Simulation summary

Calculations on Cu₄Hg₂SnGeSe₈ (space group Amm2) (strained +1.5% in shear between [010] and [100]) with DFT-r2SCAN yield a nearest-neighbor distance averaged over all atoms of 2.457 Å and a longest Se bond length in the first coordination shell of 2.709 Å.

With DFT-r2SCAN, we obtain for HfZrTiNi₄As₃P (space group Pm) (biaxially strained by -2% in the (001) plane) a longest As bond length in the first coordination shell of 2.772 Å and a strain component in the direction normal to (001) of 1.567 %.

With DFT-r2SCAN, we obtain for Sc4In3N7 (space group I4/mmm) a theoretical min. direct gap of 0.987 eV.

With DFT-PBEsol, we obtain for Rh₅PtNi₄ (space group P3m1) a cell length a of 2.644 Å, a c of 20.95 Å, a density of 12.36 g/cm^3, a nearest-neighbor distance averaged over all atoms of 2.523 Å, a minimum first-shell coordination distance d_min of Pt of 2.644 Å and a longest Pt bond length in the first coordination shell of 2.775 Å.

Calculations on HfSiO₄ (space group Cmmm) with WC yield a hole effective mass (harmonic mean over directions) of 1.688 m_0.

Calculations on RaMoF₆ (space group R-3m) (biaxially strained by +1% in the (11-20) plane) with DFT-PBEsol yield an average volume per atom of 16 Å³ per atom.

Calculations on MgPd₄O₈ (space group R-3m) (strained +1.2% in shear between [11-20] and [1-100]) with DFT-r2SCAN yield a theoretical bandgap of 0.0 eV.

Calculations on MgAl₂Se₂S₂ (space group P-4) with PET-OMat-S (machine-learned potential) yield a formation energy of -1.1 eV per atom.